DFT results

Compound	Space group	System	Theory	Result	observed
orthorhombic Y2NiZn	Amm2	-	r²SCAN	cell parameter a 4.385 Å; unit-cell parameter b 3.761 Å; unit cell dimension c 10.55 Å; volumetric mass density 5.759 g/cm3; avg. NN distance rNN 2.736 Å	-
1T-titanium(IV) sulfide	-	-	r²SCAN+D3(BJ)	cell parameter a 3.403 Å; unit cell dimension c 5.698 Å; volumetric mass density 3.254 g/cm3; avg. NN distance rNN 2.415 Å; shortest Ti–neighbor distance in the first coordination shell 2.415 Å; longest Ti bond length in the first coordination shell 2.415 Å	a = 3.407, c = 5.695 Å (CdI2 type, single crystal, X-ray diffraction), density = 3.22 g/cm³ (hexagonal)
rhombohedral Ga3B2NAs4	R3m	-	r²SCAN	cell parameter a 3.592 Å; unit cell dimension c 44.74 Å; volumetric mass density 5.426 g/cm3; avg. NN distance rNN 2.096 Å	-
tetragonal Rh3Pt3Au2Zn4	I4/mmm	-	r²SCAN	cell parameter a 4.209 Å; unit cell dimension c 19.63 Å; volumetric mass density 14.80 g/cm3; avg. NN distance rNN 2.618 Å; shortest Rh–neighbor distance in the first coordination shell 2.575 Å; longest Rh bond length in the first coordination shell 3.026 Å	-
InAl5As4Sb2	P3m1	-	r²SCAN	cell parameter a 4.159 Å; unit cell dimension c 20.68 Å; volumetric mass density 4.250 g/cm3; avg. NN distance rNN 2.530 Å	-
tetragonal TaNb2W3	P4/mmm	-	r²SCAN	cell parameter a 3.227 Å; unit cell dimension c 9.680 Å; volumetric mass density 15.12 g/cm3; avg. NN distance rNN 2.793 Å	-
rhombohedral AuIrS2	R-3m	-	HSE06	cell parameter a 3.590 Å; unit cell dimension c 20.67 Å; volumetric mass density 9.787 g/cm3; avg. NN distance rNN 2.318 Å	-
tetragonal Ce4Mn4SiGe3	I4mm	under 20 GPa	r²SCAN	cell parameter a 5.689 Å; unit cell dimension c 12.10 Å; volumetric mass density 8.706 g/cm3; avg. NN distance rNN 2.462 Å; shortest Si–neighbor distance in the first coordination shell 2.292 Å; longest Si bond length in the first coordination shell 2.292 Å	-
B2AsSb	P-4m2	-	r²SCAN	cell parameter a 3.549 Å; unit cell dimension c 5.044 Å; volumetric mass density 5.706 g/cm3; avg. NN distance rNN 2.149 Å; shortest B–neighbor distance in the first coordination shell 2.119 Å; longest B bond length in the first coordination shell 2.238 Å	-
Ga3AlP2As2	R3m	+2% biaxial strain in the (11-20) plane	r²SCAN	cell parameter a 3.984 Å; unit cell dimension c 39.31 Å; volumetric mass density 4.191 g/cm3; avg. NN distance rNN 2.416 Å; shortest Al–neighbor distance in the first coordination shell 2.404 Å; longest Al bond length in the first coordination shell 2.458 Å	-
rhombohedral WMoO6	R3m	under uniaxial strain of -1% in the [0001] direction	HSE06	cell parameter a 5.401 Å; unit cell dimension c 13.22 Å; volumetric mass density 5.605 g/cm3; avg. NN distance rNN 1.757 Å; shortest Mo–neighbor distance in the first coordination shell 1.749 Å; longest Mo bond length in the first coordination shell 1.749 Å	-
SiSn	P-6m2	-2% biaxial strain in the (0001) plane	r²SCAN	cell parameter a 4.148 Å; unit cell dimension c 7.040 Å; volumetric mass density 4.648 g/cm3; avg. NN distance rNN 2.464 Å; shortest Si–neighbor distance in the first coordination shell 2.360 Å; longest Si bond length in the first coordination shell 2.567 Å	-
orthorhombic Pt4AgTiCu4	Pmmm	-	r²SCAN	cell parameter a 2.822 Å; unit-cell parameter b 3.568 Å; unit cell dimension c 13.91 Å; volumetric mass density 14.12 g/cm3; avg. NN distance rNN 2.653 Å; shortest Pt–neighbor distance in the first coordination shell 2.630 Å	-
AlBP2	P-4m2	-0.5% uniaxial strain along [110]	r²SCAN	cell parameter a 3.481 Å; unit cell dimension c 5.216 Å; volumetric mass density 2.620 g/cm3; avg. NN distance rNN 2.118 Å; shortest Al–neighbor distance in the first coordination shell 2.309 Å; longest Al bond length in the first coordination shell 2.309 Å	-
tetragonal MgCdGe2As4	I-4	-	HSE06	cell parameter a 5.974 Å; unit cell dimension c 11.21 Å; volumetric mass density 4.830 g/cm3; avg. NN distance rNN 2.490 Å; shortest As–neighbor distance in the first coordination shell 2.441 Å; longest As bond length in the first coordination shell 2.656 Å	-
monoclinic La3Bi6SbAs2	C2/m	-	r²SCAN	cell parameter a 12.58 Å; unit-cell parameter b 6.619 Å; unit cell dimension c 8.491 Å; volumetric mass density 9.200 g/cm3; avg. NN distance rNN 3.244 Å; β angle of the conventional unit cell 97.55 deg	-
rock salt zinc sulphide	-	-	r²SCAN	cell parameter a 5.062 Å; volumetric mass density 4.990 g/cm3; avg. NN distance rNN 2.531 Å; mean nearest-neighbour (NN) distance of zinc for a coordination number of 6 2.531 Å	ZnS (wurtzite, P63mc): density = 4.09 g/cm³ (natural mineral)
orthorhombic Sc2HfN	Immm	+2.4% equibiaxial strain in (001)	r²SCAN	cell parameter a 3.383 Å; unit-cell parameter b 4.484 Å; unit cell dimension c 9.890 Å; volumetric mass density 6.252 g/cm3; avg. NN distance rNN 2.250 Å; shortest N–neighbor distance in the first coordination shell 2.242 Å	-
4H-tin(IV) sulfide	-	-	r²SCAN+D3(BJ)	cell parameter a 3.659 Å; unit cell dimension c 11.92 Å; volumetric mass density 4.393 g/cm3; avg. NN distance rNN 2.569 Å	a = 3.65, c = 11.8 Å (berndtite-4H); SnS2 (hexagonal, P-3m1): density = 4.5 g/cm³
orthorhombic SnCl3Br	Pmn21	-	r²SCAN+D3(BJ)	cell parameter a 7.776 Å; unit-cell parameter b 6.702 Å; unit cell dimension c 6.315 Å; volumetric mass density 3.077 g/cm3; avg. NN distance rNN 2.330 Å	-
orthorhombic SnSi3	Cmcm	-	r²SCAN	cell parameter a 8.153 Å; unit-cell parameter b 11.52 Å; unit cell dimension c 3.987 Å; volumetric mass density 3.600 g/cm3; avg. NN distance rNN 2.440 Å; shortest Sn–neighbor distance in the first coordination shell 2.521 Å	-
tetragonal Zn2SnPbSb4	I-4	under 1.5 GPa	r²SCAN	cell parameter a 6.284 Å; unit cell dimension c 12.67 Å; volumetric mass density 6.262 g/cm3; avg. NN distance rNN 2.673 Å; shortest Pb–neighbor distance in the first coordination shell 2.889 Å; longest Pb bond length in the first coordination shell 2.889 Å	-
rhombohedral Sc2InN	R-3m	-	r²SCAN	cell parameter a 3.268 Å; unit cell dimension c 22.21 Å; volumetric mass density 5.305 g/cm3; avg. NN distance rNN 2.461 Å	-
α-tin	-	-	r²SCAN	cell parameter a 6.565 Å; volumetric mass density 5.574 g/cm3; avg. NN distance rNN 2.843 Å; mean nearest-neighbour (NN) distance of tin for a coordination number of 4 2.843 Å	a = 6.47 Å (α, gray, diamond cubic, 291 K), density = 5.75 g/cm³ (grey tin, 293 K)